{"formula": "strontium palladium phosphide (Sr2Pd3P3)", "sg": "Immm", "case": "r2SCAN structure, axes a < b < c", "xc": "HSE06", "product ρλ of resistivity and mean free path (constant mean free path, along a) [×10⁻¹⁶ Ω m²]": 21.5, "product ρλ of resistivity and mean free path (constant mean free path, along b) [×10⁻¹⁶ Ω m²]": 22.7, "product ρλ of resistivity and mean free path (constant mean free path, along c) [×10⁻¹⁶ Ω m²]": 81.8, "product ρλ of resistivity and mean free path (constant mean free path, from the conductivity's mean over directions) [×10⁻¹⁶ Ω m²]": 29.1}
{"formula": "surface-bound SiI on silicon-terminated Mo5Si3(110)", "xc": "rev-vdW-DF2", "shortest bond from adsorbate Si to surface Mo [Å]": 2.42, "shortest bond from adsorbate Si to surface Si [Å]": 2.62, "Si-I bond length within the adsorbate [Å]": 2.45}
{"formula": "amorphous Si36N22C28H54 (SiCN:H, [H] = 39 at.%)", "case": "reaction Si-CH3 + H2 → Si-H + CH4 of one molecule with one Si-CH3 bond, mean over 3 typical bonds", "xc": "PBE0-D3(BJ) on r2SCAN+rVV10 geometries", "remark": "the same calculation in r2SCAN+rVV10 missed its lab check on reaction energies; the glass is a bond-switching model", "reaction energy (from the free gas and the empty glass, with the by-product removed to the gas, negative if favourable) [eV]": -0.21}
{"formula": "ζ-diniobium pentoxide", "case": "P at an interstitial site", "xc": "r2SCAN with HSE06 band edges", "remark": "a lower state may be missing; an unsure finite-size correction", "zero phonon line (hole capture at charge +4) [eV]": 3.13, "relaxation energy (hole capture at charge +4) [eV]": 0.97, "mean phonon energy (hole capture at charge +4) [meV]": 78, "lower bound on the Huang Rhys factor (hole capture at charge +4)": 12.4, "classical barrier to nonradiative capture (hole capture at charge +4) [eV]": 1.21, "emission width at 300 K (hole capture at charge +4) [eV]": 0.68}
{"formula": "unsupported (111) nanosheet comprising 5 cationic layers of orthorhombic Pca21-Hf0.5Zr0.5O2", "case": "polar axis c, Hf and Zr in alternate planes, with 1 × (F⁻ added on the positive face and H⁺ added on the negative face) per 45 Å² cell", "xc": "PBEsol on r2SCAN+rVV10 geometries", "remark": "not checked against measurements; sensitive to the arrangement of H", "vacuum level at the polarization's positive face minus that at its negative face [eV]": 1.13}
{"formula": "CuAu-I ordered InGaAs2", "sg": "P-4m2", "case": "Si on In's site, In and Ga in alternate (001) planes (the real alloy is mostly random), charge +1, atom: Ga with 4 As at 2.46 to 2.55 Å, 4.1 Å from the defect", "xc": "r2SCAN", "Bader charge of Ga (ground state) [e]": 0.68, "change in the Bader charge of Ga (from the perfect crystal) [e]": 0.00}
{"formula": "W-Al compound WAl12", "sg": "Im-3", "case": "r2SCAN structure", "xc": "LAK", "mean Fermi velocity [×10⁵ m/s]": 6.41}
{"formula": "amorphous oxide with a metal composition of In:Ga:Zn = 1:3:6", "case": "O atom (bonded to 1 Ga and 3 Zn; 3.16 Å from the defect) at an O vacancy (charge +2; the missing O was bonded to 1 Ga and 3 Zn; nearest metals Zn at 1.9 Å, Zn at 2.4 Å, Ga at 2.8 Å, Zn at 3.0 Å and Zn at 3.1 Å)", "xc": "r2SCAN", "remark": "not checked against measurements; a learned potential made the glass; without the cell's charged background, about 0.2 eV higher per unit of positive charge; with the core hole its sign may differ", "initial-state O 1s binding-energy shift (relative to its element's mean in the defect-free film) [eV]": 0.31, "initial-state O 1s binding-energy shift (relative to the same atom without the defect) [eV]": 0.12}
{"formula": "a-Ta2O5 (4.7 OH/nm²)", "case": "reaction [C4H9S]* + MoCl5 → Cl* + [C4H9S]MoCl4 at a full inhibitor layer of butanethiol (bound by BuSH + OH* → C4H9S* + H2O; 3.1 per nm²), less one molecule per cell,, 1.27 nm² cell, gas at 10 Pa", "xc": "transition-state theory on HSE06-D3(BJ)//r2SCAN+rVV10", "remark": "not checked against measurements; one patch of a glass that a learned potential made; the slab has a lower form; with estimated vibrations", "log10 of the net rate per site in s⁻¹, ignoring competing reactions (250 °C)": 4.1, "log10 of the net rate per site in s⁻¹, ignoring competing reactions (400 °C)": 4.1, "log10 of the net rate per site in s⁻¹, ignoring competing reactions (550 °C)": 4.0}
{"formula": "Ti2GaN MAX phase", "case": "r2SCAN structure", "xc": "HSE06", "mean Fermi velocity [×10⁵ m/s]": 5.51}
{"formula": "*AlHCl → *AlH + *Cl over Co(0001)", "xc": "optB88-vdW//rev-vdW-DF2", "remark": "this method puts whole depositions too far uphill", "reaction energy (each species adsorbed separately) [eV]": -0.22}
{"formula": "ZnO", "sg": "P63mc", "case": "slip by 1/3[-12-10] on (10-10), between atomic planes 1.87 Å apart, with 2×10²⁰ free holes per cm³", "xc": "r2SCAN", "slip vector length [Å]": 3.236}
{"formula": "zincblende boron monoarsenide", "case": "W at the B position, charge -1, W relaxed off the site, like an interstitial beside a vacancy, no free-carrier scattering", "xc": "HSE06 (partly with r2SCAN force constants) + T-matrix and Boltzmann transport", "remark": "the same calculation in r2SCAN missed its lab check on dopants that give free carriers; rough, as its electronic state depends on the k-points; rough, as it relaxed to another structure than r2SCAN's; that move may be an artifact of one k-point", "threshold defect concentration (lowering the lattice thermal conductivity at 300 K by 10%) [cm⁻³]": 1.4e+17, "threshold defect concentration (lowering the lattice thermal conductivity at 300 K by 50%) [cm⁻³]": 1.4e+18}
{"formula": "bare W(110) slab", "case": "tetrakis(dimethylamido)zirconium adsorbed, 1.13 nm² cell", "xc": "r2SCAN+rVV10", "shortest distance from the molecule's Zr to the surface's W [Å]": 2.99, "shortest distance from the molecule's N to the surface's W [Å]": 2.27, "elongation of the molecule's most stretched Zr-N bond on adsorption [%]": 8, "net Bader charge of the adsorbed molecule [e]": -0.42}
{"formula": "amorphous In-Ga-Zn oxide (In:Ga:Zn = 1:4:1)", "case": "Ga atom (neighbours O at 1.83, 1.88, 1.89 and 1.96 Å; nearest metal Ga at 2.94 Å; 1.82 Å from the defect) at an O vacancy (charge +1; the missing O was bonded to 1 In and 2 Ga; nearest metals Ga at 1.8 Å, Ga at 1.9 Å, In at 2.2 Å, Ga at 3.0 Å and Ga at 3.2 Å)", "xc": "r2SCAN", "remark": "not checked against measurements; a learned potential made the glass; this method's Ga and In couplings were 30 to 70% too small in two measured radicals; the isotropic part lacks core polarization; this form is never the stable one in HSE06", "isotropic ⁶⁹Ga hyperfine coupling [MHz]": 318, "principal ⁶⁹Ga hyperfine value (smallest in size) [MHz]": 299, "principal ⁶⁹Ga hyperfine value (middle in size) [MHz]": 301, "principal ⁶⁹Ga hyperfine value (largest in size) [MHz]": 355}
{"formula": "layer of N adatoms on the Si-terminated (10-12) surface of TaSi2", "case": "1.53 nm² cell", "xc": "rev-vdW-DF2", "remark": "the surface itself rearranges", "work function (3.9 per nm²) [eV]": 4.77, "mean Bader charge per adsorbate (3.9 per nm²) [e]": -1.79, "work function (5.9 per nm²) [eV]": 4.60, "mean Bader charge per adsorbate (5.9 per nm²) [e]": -1.89, "work function (7.9 per nm²) [eV]": 4.95, "mean Bader charge per adsorbate (7.9 per nm²) [e]": -1.87}
{"formula": "bare Ru(0001) versus amorphous HfO2 with 6.7 OH per nm²", "case": "initial uptake of tetrakis(tert-butoxo)hafnium after the inhibitor bis(dimethylamino)dimethylsilane (100 Pa; a full layer wherever it stays), precursor at 10 Pa", "xc": "transition-state theory on rev-vdW-DF2//r2SCAN+rVV10 (no better than guessing on published processes)", "remark": "this method missed its lab check on sticking probabilities; first steps on ideal surfaces, not a film's selectivity; one patch of a glass that a learned potential made; this approach missed its lab check on selectivity; uptake on HfO2 is rough; uptake on Ru(0001) may be too high", "log10 of the uptake rate on Ru(0001) over that on HfO2 (150 °C)": -6.8, "log10 of the uptake rate on Ru(0001) over that on HfO2 (250 °C)": -5.3, "log10 of the uptake rate on Ru(0001) over that on HfO2 (350 °C)": -4.2}
{"formula": "the gas-phase ligand exchange Pt(CH2CHCH2)2 + SiH2Cl2 → Pt(CH2CHCH2)Cl + SiH2ClCH2CHCH2", "xc": "ωB97M-V//ωB97X-D3(BJ)", "remark": "not checked against measurements", "transition-state enthalpy at 298 K (relative to the separated reactants, singlet path, step 1 of 2) [kJ/mol]": 76.9}
{"formula": "Br–H bond cleavage in adsorbed HBr, leaving Br* and H*, on NbSi2(10-12) with Si termination", "xc": "rev-vdW-DF2", "remark": "the saddle is mainly another motion than the bond's breaking", "Br-H distance in the transition state (breaking bond) [Å]": 1.50, "magnitude of the transition state's imaginary frequency (rigid slab) [cm-1]": 8, "net Bader charge on the adsorbate in the transition state [e]": -0.12, "zero-point correction to the forward barrier [eV]": -0.03}
{"formula": "surface-bound OSiO on silicon-terminated NiSi2(111)", "xc": "optB88-vdW//rev-vdW-DF2", "remark": "the same calculation in rev-vdW-DF2 missed its lab check", "formation energy (against H2O(g), SiH4(g) and H2(g)) [eV]": -2.84}
{"formula": "non-crystalline SiO2 carrying 4.1 Si-CH3 terminations per nm² of surface", "case": "Cl atom (bonded to Hf; Cl-Hf 2.32 Å; one of 2 alike) of intact adsorbed HfCl4, coverage 0.69 per nm²", "xc": "PBEsol ΔSCF on r2SCAN+rVV10 geometries", "remark": "not checked against measurements; one small patch, and a learned potential made the glass; at best metastable, as a reacted form is lower", "core-level Cl 2p3/2 binding-energy shift (relative to Cl bonded to Hf in gaseous HfCl4) [eV]": -2.47}
{"formula": "wurtzite AlN", "sg": "P63mc", "case": "B on N's site", "xc": "DD-RSH-CAM", "zero phonon line (hole capture at charge -1) [eV]": 3.49, "relaxation energy (hole capture at charge -1) [eV]": 0.71, "mean phonon energy (hole capture at charge -1) [meV]": 75, "lower bound on the Huang Rhys factor (hole capture at charge -1)": 9.4, "classical barrier to nonradiative capture (hole capture at charge -1) [eV]": 2.72, "emission peak if radiative (hole capture at charge -1) [eV]": 2.78}
{"formula": "amorphous oxide with a metal composition of In:Ga:Zn = 5:1:3", "case": "O atom (neighbours Zn at 1.88 Å (which has 4 O), Zn at 1.91 Å (4 O), In at 2.07 Å (5 O); 3.73 Å from the defect) at an O vacancy (charge 0; the missing O was bonded to 3 In; nearest metals In at 2.0 Å, Zn at 2.2 Å, In at 2.4 Å, In at 2.5 Å and In at 2.9 Å), 1 eV broadening, energy scale calibrated to ZnO's measured peak", "xc": "LAK with a full core hole on r2SCAN geometries", "remark": "not checked against measurements; a learned potential made the glass; the structure isn't a minimum in HSE06; it may ionize in a larger cell", "peak cross-section of the O K-edge absorption (1st of 3 peaks) [Mb]": 0.97, "peak cross-section of the O K-edge absorption (2nd of 3 peaks) [Mb]": 0.58, "peak cross-section of the O K-edge absorption (3rd of 3 peaks) [Mb]": 0.35}
{"formula": "gas-phase abstraction Ir(EtCp)(cod) + CH3 → Ir(cyclo[C(CHCH3)CHCHCHCH])(cod) + CH4", "case": "cod: 1,5-cyclooctadiene", "xc": "ωB97M-V//ωB97X-D3(BJ)", "Eckart tunneling factor at the highest transition state (100 °C)": 8.3, "Eckart tunneling factor at the highest transition state (200 °C)": 3.5, "Eckart tunneling factor at the highest transition state (300 °C)": 2.3, "Eckart tunneling factor at the highest transition state (400 °C)": 1.8}
{"formula": "Ru-Sn compound RuSn2", "sg": "I4/mcm", "case": "r2SCAN structure", "xc": "r2SCAN with spin–orbit coupling + Boltzmann transport with a constant relaxation time", "remark": "the same calculation in r2SCAN missed its lab check on Hall coefficients for a constant mean free path; a component's sign depends on the scattering that is assumed", "ordinary weak-field Hall coefficient at 295 K (negative if electron-like) (field along a) [×10⁻¹⁰ m³/C]": 2.07, "ordinary weak-field Hall coefficient at 295 K (negative if electron-like) (field along c) [×10⁻¹⁰ m³/C]": 0.623, "ordinary weak-field Hall coefficient at 295 K (negative if electron-like) (averaged over directions) [×10⁻¹⁰ m³/C]": 1.58}
{"formula": "bare Si(100) slab with p(2×2) dimer buckling", "case": "F atom (bonded to Si of the surface; F-surface Si 1.58 Å; one of 2 alike) of reacted NF3 (split into N (on Si) and 3 × F (on Si)), coverage 0.85 per nm²", "xc": "HSE06 ΔSCF on r2SCAN+rVV10 geometries", "remark": "not checked against measurements; other products may be lower", "core-level F 1s binding-energy shift (relative to F bonded to N in gaseous NF3) [eV]": -3.67}
{"formula": "Mo(CO)6 adsorbed on β-Si3N4(0001) with 6.0 NH2 and 6.0 NH per nm²", "case": "coverage 0.67 per nm², intact", "xc": "HSE06-D3//r2SCAN+rVV10", "remark": "not checked against measurements", "adsorption energy (negative if bound) [eV]": -0.49}
{"formula": "the gas-phase dissociative ionization e⁻ + Sn(OH) → Sn⁺ + OH + 2 e⁻", "xc": "ωB97M-V//ωB97X-D3(BJ)", "remark": "not checked against measurements", "thermochemical threshold energy at 0 K [eV]": 10.75}
{"formula": "interstitial C atom close to the interface between SiO2 and 4H-SiC(1-100)", "case": "1.1 Å into the amorphous SiO2 from interface 1, bonded to 1 C + 1 O at charge +2, bonded to 1 O + 2 Si at charge -2", "xc": "r2SCAN", "remark": "one site in one model; includes a wider rearrangement of the stack; the defect moves or rebonds away from this site; the same calculation in HSE06 missed its lab check", "transition level above valence band of 4H-SiC (+2/+1) [eV]": 0.77}
{"formula": "reaction Ir(MeCp)(chd)* + O* → Ir(cyclo[CH2CHCHCHCHCH])(MeCp)* + OH* on Ir(111)", "case": "chd: 1,3-cyclohexadiene", "xc": "optB88-vdW//rev-vdW-DF2", "remark": "the same calculation in rev-vdW-DF2 missed its lab check", "activation barrier from the separately adsorbed reactants [eV]": 1.27}
{"formula": "gas-phase reaction MoO2Br2 + cyclo[OSiH2OSiH2OSiH2OSiH2] → MoO2(OSiH2OSiH2OSiH2OSiH2Br)Br", "case": "second reactant: a molecular model of a siloxane ring of four Si; surface modeled: silica", "xc": "ωB97M-V//ωB97X-D3(BJ)", "remark": "not checked against measurements", "reaction enthalpy at 298 K [kJ/mol]": 2.4, "Gibbs energy of reaction at 100 °C and 1 bar [kJ/mol]": 72.7, "Gibbs energy of reaction at 200 °C and 1 bar [kJ/mol]": 92.1, "Gibbs energy of reaction at 300 °C and 1 bar [kJ/mol]": 111.3, "Gibbs energy of reaction at 400 °C and 1 bar [kJ/mol]": 130.3}
{"formula": "a-InGaZnO4 (6.9 OH/nm²)", "case": "reaction [C6H6N]* + MoO2Cl2 → Cl* + [C6H6N]MoO2Cl at a full inhibitor layer of aniline (bound by aniline + OH* → C6H6N* + H2O; 4.3 per nm²), less one molecule per cell,, 1.16 nm² cell, gas at 10 Pa", "xc": "transition-state theory on optB88-vdW//r2SCAN+rVV10", "remark": "not checked against measurements; an unconfirmed saddle; one patch of a glass that a learned potential made; the slab has a lower form; with estimated vibrations", "Arrhenius activation energy of the reaction from the adsorbed state (400 °C) [eV]": 0.96, "log10 of the rate constant of the reaction from the adsorbed state in s⁻¹ (400 °C)": 6.1, "log10 of the reaction probability per collision (400 °C)": -6.7}